Formula, Space group, Case, Functional, Remark, Result
gaseous SF3Br⁻, -, "doublet, anion of: bromotrifluorosulfur", ωB97X-D3(BJ), -, Hirshfeld charge on the S atom 0.23 e; least positive Hirshfeld charge on one F atom -0.29 e; most positive Hirshfeld charge on one F atom -0.14 e; Hirshfeld charge on the Br atom -0.52 e; Hirshfeld spin population on the S atom 0.48; Hirshfeld spin population on each F atom 0.04
amorphous Ta₂O₅ with 4.7×10¹⁴ OH/cm², -, "reaction O-H* + Hf(NEtMe)4 → O-Hf(NEtMe)3* + HNEtMe (Hf(NEtMe)4 = tetrakis(ethylmethylamido)hafnium), A = 1.27 nm², P = 10 Pa", transition-state theory on optB88-vdW//r²SCAN+rVV10, r2SCAN+rVV10 missed its lab check on sticking probabilities; an upper limit; no saddle was found; one patch of a glass that a learned potential made; the slab has a lower form, log10 of the reaction probability per collision (250 °C) 0.0
"slab model of the tetragonal Hf₀.₅Zr₀.₅O₂ (112) surface (P42/nmc, free-standing, 8 cation layers)", -, "indices based on a 3.6 × 3.6 × 5.2 Å unit cell, alternating Hf/Zr layers, 1 NH substituted for O per 37 Å² on each side", r²SCAN+rVV10, not checked against measurements; it may have no barrier to the lower form; sensitive to the arrangement of H; only metastable, change from the bulk in the spacing between cation layers 7 and 8 (counted from the face with the higher vacuum level) -14.8 %
"clean Si₀.₅Ge₀.₅(001)-(2×1), coherently strained to the Si lattice constant (−2.0%)", -, "reaction GeH4(g) → GeH3* + H* (dissociative adsorption) at the two atoms of one dimer (bare Si and bare Si), slab model with a 2.36 nm² lateral cell", HSE06-D3(BJ)//r²SCAN+rVV10, r2SCAN+rVV10 missed its lab check on barriers; one random arrangement of the alloy, activation barrier (from the adsorbed state) 0.59 eV; transition-state energy (relative to the separated reactants) -0.10 eV; reverse barrier 2.27 eV; overall barrier (largest rise from any state to a later one) 0.59 eV
the reaction Mo(CH2CHCH2)(CO)2* → Mo(CH2CHCH2)(CO)* + CO* on Mo(321), -, -, harmonic transition-state theory on RPBE//rev-vdW-DF2, the saddle has no imaginary mode on a rigid slab, "log10 of the forward rate constant in s⁻¹ (200 °C) 6.5; log10 of the forward rate constant in s⁻¹ (300 °C) 7.5; log10 of the forward rate constant in s⁻¹ (400 °C) 8.3; log10 of the backward rate constant in s⁻¹ (300 °C, per site at unit coverages) 6.2"
zirconium, P6₃/mmc, Siᵢ diffusion, RPBE on r²SCAN geometries, the same calculation in r2SCAN missed its lab check, energy of the highest saddle above the substitutional guest 1.74 eV
zirconium diarsenide, Pnma, "r2SCAN-relaxed structure, b < a < c", LAK + Boltzmann transport with a constant mean free path, the same calculation in r2SCAN missed its lab check; the mean Hall coefficient's sign depends on the scattering that is assumed; so anisotropic that a polycrystal's value can lie far from the mean, ordinary weak-field Hall coefficient at 295 K (negative if electron-like) (field along a) 37.3 ×10⁻¹⁰ m³/C; ordinary weak-field Hall coefficient at 295 K (negative if electron-like) (field along b) -63.6 ×10⁻¹⁰ m³/C; ordinary weak-field Hall coefficient at 295 K (negative if electron-like) (field along c) -19.0 ×10⁻¹⁰ m³/C; ordinary weak-field Hall coefficient at 295 K (negative if electron-like) (averaged over directions) -15.1 ×10⁻¹⁰ m³/C
electron ionization of gaseous BO(OH) with neutral loss of BO to leave OH⁺ and 2 free electrons, -, -, B2GP-PLYP-D3(BJ)//ωB97X-D3(BJ), not checked against measurements, thermochemical threshold energy at 0 K 19.02 eV
gaseous TaO, -, name: tantalum monoxide, PBE0-D3(BJ)//ωB97X-D3(BJ), not checked against measurements, vertical ionization energy 7.82 eV; adiabatic ionization energy 7.80 eV
a-In–Ga–Zn–O with cation ratio In:Ga:Zn = 2:3:1, -, "Ga atom (neighbours O at 1.84, 1.85 and 1.96 Å; nearest metal Ga at 2.88 Å; 1.8 Å from the defect) with the most spin in its sphere at an O vacancy (charge +1; the missing O was bonded to 1 In and 2 Ga; nearest metals Ga at 1.8 Å, In at 2.3 Å, Ga at 2.6 Å, Ga at 3.4 Å and Ga at 3.8 Å)", LAK on r²SCAN geometries, not checked against measurements; a learned potential made the glass; the isotropic part lacks core polarization; this form is never the stable one in HSE06, isotropic ⁶⁹Ga hyperfine coupling 2542 MHz; principal ⁶⁹Ga hyperfine value (smallest in size) 2472 MHz; principal ⁶⁹Ga hyperfine value (middle in size) 2473 MHz; principal ⁶⁹Ga hyperfine value (largest in size) 2679 MHz
asymmetric 90° grain boundary (0 0 -1)/(2 -1 0) in D022 Al3Ti, -, -, LAK + Landauer transport, the same calculation in r2SCAN missed its lab check on pure metals' clean boundaries, specific resistance 3.04 fΩ m²; mean electron reflection probability (incident from the (0 0 -1) grain) 59.8 %; mean electron reflection probability (incident from the (2 -1 0) grain) 61.9 %; Landauer conductance per area 0.2002 ×10¹⁵ S/m²
low-density a-InGaZnO₄ (ρ = 5.53 g/cm³), -, "O atom (bonded to 1 In and 3 Zn; 3.09 Å from the defect) at an O vacancy holding two H (charge 0; as two H on metals; the missing O was bonded to 1 Ga and 2 Zn; nearest metals Zn at 1.7 Å, Ga at 2.2 Å, Zn at 2.6 Å, Zn at 3.3 Å and Ga at 3.7 Å)", LAK on r²SCAN geometries, such values missed their lab check; a learned potential made the glass; includes a lasting rearrangement of the glass, quadrupole coupling C_Q of ¹⁷O 1.96 MHz
reaction C2H6* → 2 CH3* on Si-terminated C49-TiSi2(021) (axes a < c < b), -, -, optB88-vdW//rev-vdW-DF2, not checked against measurements, reaction energy (each species adsorbed separately) -0.92 eV
N DB with two Si back bonds and one Ga back bond near the Si₃N₄/GaN interfaces on the polar faces, -, "1.1 Å into the amorphous Si3N4 from interface 1, the Ga face, (0001), of GaN against Si3N4, total charge 0, reaction: N• + H2 → N-H + H", RPBE, "one path at one site in one model; the released atom ends up bonded, not free; not checked against measurements", forward barrier 0.21 eV
"indium gallium oxide (amorphous, 1 In per 1 Ga)", -, "In atom (bonded to 6 O at 2.11 to 2.24 Å), quenched sample no. 2, free of defects", r²SCAN, "such values missed their lab check, which had only other elements; a learned potential made the glass", quadrupole coupling C_Q of ¹¹⁵In -106 MHz; field-gradient asymmetry η 0.22
gas-phase dipolar dissociation e⁻ + MnH(CO)₂ → MnH(CO)⁻ + CO⁺ + e⁻, -, -, ωB97M-V//ωB97X-D3(BJ), not checked against measurements; a ground state's spin is unsure; spin-contaminated, thermochemical threshold energy at 0 K 14.07 eV